Computed values

rev-vdW-DF2 predicts that a substitutional tungsten impurity at the tantalum site (WTa) in C2 Hf1 Ta1 [R-3m] (25% W-doped) has a density of states within about 0.4 eV of the Fermi energy of 0.281 states/eV per atom.